Calculated properties

PBEsol ΔSCF on r²SCAN+rVV10 geometries gives a surface Ru atom (bonded to H and 9 Ru; 1.2 Å below the adsorbate-free surface's top heavy atom) beside reacted SiH2(NMe2)2 (split into C4H12N2Si (on O and Ru) and 2 × H (on Ru)) on (2×2)-O_hcp/Ru(0001) at θ_O = 0.25 (surface concentration Γ = 0.99 nm⁻²) (remark: its lab check passed, but had no case like this; other products may be lower) a core-level Ru 3d5/2 binding energy (from the Fermi level, calibrated to one measured line) of 279.50 eV and a core-level Ru 3d5/2 binding-energy shift (relative to the substrate's own line) of -0.49 eV.